Calculated properties

hafnon (hafnium orthosilicate), substitutional Na impurity at the Si site (Na_{Si}); HSE06 hybrid DFT; nearest-neighbor Na-O distance (charge state 0) 1.96 Å; magnitude of the Na displacement from its lattice site for defect charge 0 1.44 Å; nearest-neighbor Na-O distance (charge state -3) 1.94 Å; magnitude of the Na displacement from its lattice site for defect charge -3 0.01 Å